Calculated properties

[HSE06] La5Ru3Al2 (space group I213), neutral Al vacancy, 40-atom cell: calculated energy gap between occupied and unoccupied states = 0.000 eV
[HSE06] Hf2 In3 Ti4 (space group C2/m), (100) face, 20.7 Å thick film: calculated VBM–CBM gap = 0.00 eV
[LDA] Ni2 Ta1 Te3 (space group P21/m), free-standing 2D crystal, 2 monolayers (remark: doubtful): work function φ = 4.73 eV
[PBEsol] Ca1 Ge2 Pd1 Ru1 (space group I-4m2), substitutional indium on the palladium site (In(Pd)), 1 out of 5: N(E) within ~0.4 eV of E_F = 0.495 states/eV per atom
[optB88-vdW] Au5 Cu1 (space group P-62m), (10-10) face, 12.7 Å thick film: work function φ = 5.31 eV
[LDA] Cr1 Ni1 P2 Sr1 (space group I-4m2), (100) face, 11.4 Å thick film: N(E) within ~0.2 eV of E_F = 0.590 states/eV per atom, electron spin polarization in an energy window around E_F = -8.72 %, largest local spin magnetic moment μ_spin = 2.863 μ_B
[optB86b-vdW+U] HfTi2O (space group Cmmm): N(E) within ~0.2 eV of E_F = 0.510 states/eV per atom, average Fermi velocity = 3.359 10⁵ m/s
[r2SCAN] Ge1 Mn2 Ta1 (space group Fm-3m): length of lattice vector a = 6.141 Å, crystal density = 10.42 g/cm3, average nearest-neighbor distance = 2.659 Å, shortest nearest-neighbor distance = 2.659 Å
[PBEsol] Ag2PbMnCl6 (space group R-3): G_H = 8.48 GPa, E_VRH = 23.41 GPa, elastic tensor component C11 = 50.77 GPa, elastic tensor component C12 = 29.89 GPa, elastic tensor component C13 = 25.51 GPa, elastic tensor component C33 = 37.03 GPa
[LDA] Mg1 Sc1 Zr2 (space group Pmm2), (110) face, 7.7 Å thick film: N(E) within ~0.2 eV of E_F = 1.430 states/eV per atom
[r2SCAN+D3(BJ)-ATM] C2 Mo1 V1 (space group P-3m1), (10-10) face, 9.9 Å thick film: work function φ = 4.60 eV
[PBEsol] La3Ru2Zn9 (space group C2/m), Y substituting for La (17-fold site), 1 in 6: substitutional energy = -0.14 eV
[MN15] chalcopyrite CdGeAs2, substitutional ruthenium on the germanium site (Ru(Ge)), with 10% ruthenium (remark: doubtful): calculated maximum bandgap in the neighbourhood of the Fermi energy = 1.903 eV, calculated energy gap between occupied and unoccupied states = 1.903 eV; vs measured: undoped CdGeAs2 (chalcopyrite, I-42d): band gap = 0.53 eV (298 K)
[r2SCAN+SOC] Ga2 Pd1 Rh1 Sc4 (space group R-3m): N(E) within ~0.4 eV of E_F = 0.569 states/eV per atom
[PBEsol] Rh3IrGe4 (space group Pm), neutral Rh-on-Ge antisite (site 4 of 4), 32-atom cell: N(E) within ~0.4 eV of E_F = 0.530 states/eV per atom
[HSE06] Mg2 S4 Se1 Zn3 (space group Cm), neutral vacancy on the zinc sublattice (V(Zn)) (next to 3 S and 1 Se), 30-atom supercell (remark: doubtful): net μ_spin per cell = 1.999 μ_B
[SCAN0] Mo2 Te6 W1 (space group P-6m2), neutral molybdenum-on-tungsten antisite defect (Mo(W)), 36-atom supercell: calculated maximum bandgap in the neighbourhood of the Fermi energy = 2.103 eV, calculated energy gap between occupied and unoccupied states = 2.103 eV
[MACE-MPA-0+D3(BJ) (machine-learned potential)] In2SeS (space group Pmn21), sheet, 1 layer: ΔE_f = -0.49 eV/atom
[mBJ] Cd1 Pb2 Se2 Te1 (space group P-3m1), neutral tellurium-on-lead antisite defect (Te(Pb)), 24-atom supercell: calculated maximum bandgap in the neighbourhood of the Fermi energy = 0.739 eV, calculated energy gap between occupied and unoccupied states = 0.739 eV
[r2SCAN] Au5 Fe1 Pd6 (space group Cmmm), (010) face, 6.0 Å thick film: surface energy per unit area = 1.34 J/m²
[v2-sregTM] Ba3 Cl2 Sn1, thin film exposing the (010) face, film thickness ~10 Å, plane indexed on the ordered lattice: N(E) within ~0.2 eV of E_F = 0.328 states/eV per atom
[PBEsol] ordered Cd0.8Hg0.2Te (space group I-4m2): lowest zone-centre optic mode frequency (negative when imaginary) = 23.03 cm^-1
[LDA] As3 Cd2 K1 Mg2 (space group R-3m), (11-20) face, 6.6 Å thick film (remark: doubtful: it includes the strain energy of another functional's geometry): surface energy per unit area = 0.64 J/m²
[r2SCAN] Ni3Al2 (space group Fdd2): N(E) within ~0.2 eV of E_F = 0.542 states/eV per atom